LAK predicts that CdSn3Te4 (space group Pm-3m) has an energy relative to the composition-weighted average of SnTe and CdTe in their Fm3̄m forms of -1.321 meV/atom.